Simulation summary

The reaction Ta(NMe2)5 → Ta(NMe2)4* + NMe2* (Ta(NMe2)5 = pentakis(dimethylamido)tantalum) at a full inhibitor layer of acetylacetone (enol) (bound by Hacac → C5H7O2* + ½ H2; 2.5 per nm²), less one molecule per cell, on Ru(0001) (clean surface) (10 Pa gas pressure, 1.57 nm² cell) was studied in transition-state theory on optB88-vdW//r2SCAN+rVV10 (remark: not checked against measurements; a product has no bond to the surface, and might desorb; with estimated vibrations), where its log10 of net reaction events per site per second at 150 °C, disregarding competing reactions equals -22.2, its log10 of net reaction events per site per second at 250 °C, disregarding competing reactions equals -19.3 and its log10 of net reaction events per site per second at 350 °C, disregarding competing reactions equals -17.6.